DFT results

Within GGA-PBEsol, Al_2 on clean TiN(100) (most stable configuration found, no reaction with the surface) (remark: the same calculation in r2SCAN+rVV10 missed its lab check) is found to have a per-atom dissociation energy of the supported cluster into isolated adatoms of 0.42 eV, a detachment energy of one atom to an isolated adatom of 0.84 eV, a formation energy per atom with respect to bulk metal of 0.58 eV and a per-atom atomisation energy of the adsorbed cluster into gas-phase atoms, leaving the clean slab of 3.23 eV.

Within HSE06+D3(BJ)//r²SCAN+rVV10, Cu_2 cluster on Si(100)-(2×1) with Cl on both dimer atoms, one apiece (most stable configuration found, no reaction with the surface) (remark: the same calculation in r2SCAN+rVV10 missed its lab check; an atom lies within the surface; rests on an intact structure that is metastable against reacting with the surface) is found to have a per-atom dissociation energy of the supported cluster into isolated adatoms of 0.28 eV, a detachment energy of one atom to an isolated adatom of 0.56 eV and a per-atom atomisation energy of the adsorbed cluster into gas-phase atoms, leaving the clean slab of 2.08 eV.

tungsten cluster containing 4 atoms on alpha-cristobalite SiO2(101), single silanol density 4.9 per nm² (most stable configuration found, no reaction with the surface) was studied in HSE06+D3(BJ)//r²SCAN+rVV10 (remark: the same calculation in r2SCAN+rVV10 missed its lab check; may include a change of the surface itself; rests on an intact structure that is metastable against reacting with the surface), where its per-atom dissociation energy of the supported cluster into isolated adatoms equals 3.35 eV, its per-atom atomisation energy of the adsorbed cluster into gas-phase atoms, leaving the clean slab equals 3.75 eV and its fragmentation energy, N → 2 + 2 atoms, both fragments adsorbed equals 5.34 eV.

Within r²SCAN+rVV10, a 6-atom Cu nanocluster on Ru(0001) with O occupying 25% of the hcp hollows in a (2×2) superstructure (most stable configuration found, no reaction with the surface) (remark: this method missed its lab check; rests on an intact structure that is metastable against reacting with the surface; the slab's magnetism may be an artefact) is found to have a per-atom dissociation energy of the supported cluster into isolated adatoms of 0.45 eV, a detachment energy of one atom to an isolated adatom of 0.66 eV, a formation energy per atom with respect to bulk metal of 0.53 eV, a per-atom atomisation energy of the adsorbed cluster into gas-phase atoms, leaving the clean slab of 3.61 eV, a fragmentation energy, N → 4 + 2 atoms, both fragments adsorbed of 0.74 eV and a fragmentation energy, N → 3 + 3 atoms, both fragments adsorbed of 0.43 eV.